Calculations on ScFePd2 (#139) with DFT (r2SCAN) yield a density of 8.25 g/cm³, an energy above competing phases of 203 meV/atom, a cohesive energy of 4.70 eV/atom and a states at Fermi level of 0.53 per eV per atom.

Calculations on La3As2S (Immm) with DFT (r2SCAN) yield a net moment of 0.00 μB per atom.